Simulation summary

Within r²SCAN shifted to the HSE06 gap, Pb3ZrF10 (Cmcm) is found to have an index of refraction for a-polarized light (589 nm) of 1.80, a b-axis refractive index at 589 nm of 1.79 and an index of refraction along c at a wavelength of 589 nm of 1.81.
Within r²SCAN+rVV10 shifted to the HSE06 gap, Sr3SbAs (Pmmn) is found to have an index of refraction for a-polarized light (589 nm) of 3.46, a b-axis refractive index at 589 nm of 3.50 and an index of refraction along c at a wavelength of 589 nm of 4.29.
Within r²SCAN shifted to the HSE06 gap, MnGe13Si17P (Pm) is found to have a refractive index n for 589 nm light polarised at 15° to the c axis of 4.11, a b-axis refractive index at 589 nm of 4.26 and a n(589 nm) at 15° from the a axis of 4.29.
Within r²SCAN+U shifted to the HSE06 gap, MnRhSnO6 (P42nm) is found to have a refractive index for 589 nm light polarised normal to the c axis of 2.60 and an index of refraction along c at a wavelength of 589 nm of 1.87.
KAuPSeS2 (C2/m) was studied in r²SCAN+rVV10 shifted to the HSE06 gap, where its refractive index n for 589 nm light polarised at 23° to the c axis equals 2.54, its b-axis refractive index at 589 nm equals 2.63 and its n(589 nm) at 48° from the a axis equals 2.64.
Within r²SCAN+rVV10 shifted to the HSE06 gap, Cs2Pm2PuS6 (C2/m) is found to have a principal refractive index at 589 nm (axis nearly normal to the ab plane) of 2.10, a n(589 nm) at 30° from the a axis of 2.32 and a real part of the refractive index at 589 nm with the electric field 30° off the b axis of 2.37.
Within r²SCAN+rVV10 shifted to the HSE06 gap, KAg2Br3 (Pmmn) is found to have an index of refraction for a-polarized light (589 nm) of 2.00, a b-axis refractive index at 589 nm of 1.99 and an index of refraction along c at a wavelength of 589 nm of 1.98.
Ba2CeBe2P4 (C2/m) was studied in r²SCAN shifted to the HSE06 gap, where its b-axis refractive index at 589 nm equals 3.29, its index of refraction along c at a wavelength of 589 nm equals 3.22 and its refractive index n at 589 nm for polarisation normal to (100) equals 3.66.
InNb(PO4)2(SO4) (Cc) was studied in r²SCAN shifted to the HSE06 gap, where its b-axis refractive index at 589 nm equals 1.73, its refractive index n for 589 nm light polarised at 14° to the c axis equals 1.74 and its n(589 nm) at 46° from the a axis equals 1.78.
CaCeO2Te (I4mm) was studied in r²SCAN shifted to the HSE06 gap, where its refractive index for 589 nm light polarised normal to the c axis equals 2.16 and its index of refraction along c at a wavelength of 589 nm equals 3.07.
Within r²SCAN+rVV10 shifted to the HSE06 gap, Rb3K3PuBr8 (R-3m) is found to have a refractive index for 589 nm light polarised normal to the c axis of 1.84 and an index of refraction along c at a wavelength of 589 nm of 1.85.
Within r²SCAN shifted to the HSE06 gap, AcOF (R-3m) is found to have a refractive index for 589 nm light polarised normal to the c axis of 1.81 and an index of refraction along c at a wavelength of 589 nm of 1.80.
RuHBrCl6 (C2) was studied in r²SCAN+rVV10 shifted to the HSE06 gap, where its refractive index n for 589 nm light polarised at 21° to the c axis equals 1.89, its real part of the refractive index at 589 nm with the electric field 36° off the b axis equals 2.08 and its n(589 nm) at 42° from the a axis equals 2.29.
Within r²SCAN shifted to the HSE06 gap, Ca2YNpO6 (R3) is found to have a refractive index for 589 nm light polarised normal to the c axis of 1.96 and an index of refraction along c at a wavelength of 589 nm of 1.95.
C16H13BrN2O2 (P-1) was studied in r²SCAN+rVV10 shifted to the HSE06 gap, where its real part of the refractive index at 589 nm with the electric field 40° off the b axis equals 1.70, its n(589 nm) at 47° from the a axis equals 1.82 and its refractive index n for 589 nm light polarised at 19° to the c axis equals 1.89.
Within r²SCAN+U shifted to the HSE06 gap, ZnFeTi(PO4)3 (R3c) is found to have a refractive index for 589 nm light polarised normal to the c axis of 1.85 and an index of refraction along c at a wavelength of 589 nm of 1.86.
CuC3N7H4 (P-1) was studied in r²SCAN+rVV10 shifted to the HSE06 gap, where its refractive index n for 589 nm light polarised at 35° to the c axis equals 1.84, its n(589 nm) at 45° from the a axis equals 2.00 and its real part of the refractive index at 589 nm with the electric field 11° off the b axis equals 2.48.
Within r²SCAN+rVV10 shifted to the HSE06 gap, Rb2NbSBr5 (I4mm) is found to have a refractive index for 589 nm light polarised normal to the c axis of 2.24 and an index of refraction along c at a wavelength of 589 nm of 2.31.
RbHf2Br9 (P2/c) was studied in r²SCAN+rVV10 shifted to the HSE06 gap, where its b-axis refractive index at 589 nm equals 2.02, its n(589 nm) at 45° from the a axis equals 2.03 and its refractive index n for 589 nm light polarised at 23° to the c axis equals 2.04.
Within r²SCAN shifted to the HSE06 gap, La4Bi2O9 (P1) is found to have a refractive index n for 589 nm light polarised at 47° to the c axis of 2.03, a refractive index n for 589 nm light polarised at 43° to the c axis of 2.07 and a n(589 nm) at 47° from the a axis of 2.12.
BaAu2Te2S6 (P-1) was studied in r²SCAN+rVV10 shifted to the HSE06 gap, where its real part of the refractive index at 589 nm with the electric field 31° off the b axis equals 2.65, its refractive index n for 589 nm light polarised at 61° to the c axis equals 2.95 and its n(589 nm) at 26° from the a axis equals 3.18.
HfZrRh2Sb2 (R3m) was studied in r²SCAN shifted to the HSE06 gap, where its refractive index for 589 nm light polarised normal to the c axis equals 4.46 and its index of refraction along c at a wavelength of 589 nm equals 4.47.
Within r²SCAN shifted to the HSE06 gap, Ba2B4Se13 (P21/c) is found to have a b-axis refractive index at 589 nm of 2.45, a refractive index n for 589 nm light polarised at 24° to the c axis of 2.59 and a n(589 nm) at 38° from the a axis of 2.95.
copper(I) bromide (CuBr) (P63/mmc) was studied in r²SCAN shifted to the HSE06 gap, where its refractive index for 589 nm light polarised normal to the c axis equals 2.60 and its index of refraction along c at a wavelength of 589 nm equals 2.11. Experimentally, CuBr (F-43m) has a refractive index of 2.12 (printed as n_e).
Within r²SCAN+U shifted to the HSE06 gap, LaMn4O(BO3)3 (Cm) is found to have a refractive index n for 589 nm light polarised at 8° to the c axis of 1.84, a b-axis refractive index at 589 nm of 1.85 and a refractive index n for 589 nm light polarised nearly normal to the b–c plane of 1.88.
Within r²SCAN+rVV10 shifted to the HSE06 gap, C14H8S2 (P21/c) is found to have a refractive index n for 589 nm light polarised at 7° to the c axis of 1.75, a b-axis refractive index at 589 nm of 2.12 and a refractive index n for 589 nm light polarised nearly normal to the b–c plane of 2.53.
Within r²SCAN shifted to the HSE06 gap with spin–orbit coupling, CaBiS2F (P4/nmm) is found to have a refractive index for 589 nm light polarised normal to the c axis of 4.79 and an index of refraction along c at a wavelength of 589 nm of 2.92.
Tl2Ca(SeO3)2 (C2/m) was studied in r²SCAN+rVV10 shifted to the HSE06 gap, where its refractive index n for 589 nm light polarised at 13° to the c axis equals 2.04, its b-axis refractive index at 589 nm equals 2.15 and its n(589 nm) at 33° from the a axis equals 2.17.
Within r²SCAN+rVV10 shifted to the HSE06 gap, K3Ta2S11 (C2/c) is found to have a refractive index n for 589 nm light polarised at 21° to the c axis of 2.37, a b-axis refractive index at 589 nm of 2.38 and a n(589 nm) at 10° from the a axis of 2.53.
sodium thiosulfate (Na2S2O3) (P21/c) was studied in r²SCAN shifted to the HSE06 gap, where its n(589 nm) at 24° from the a axis equals 1.65, its b-axis refractive index at 589 nm equals 1.71 and its refractive index n for 589 nm light polarised at 18° to the c axis equals 1.75.
C14H14Br4O5 (P-1) was studied in r²SCAN+rVV10 shifted to the HSE06 gap, where its n(589 nm) at 3° from the a axis equals 1.58, its real part of the refractive index at 589 nm with the electric field 37° off the b axis equals 1.93 and its refractive index n for 589 nm light polarised at 25° to the c axis equals 1.99.
Within r²SCAN shifted to the HSE06 gap, CuSiAsS (R3m) is found to have a refractive index for 589 nm light polarised normal to the c axis of 3.62 and an index of refraction along c at a wavelength of 589 nm of 3.78.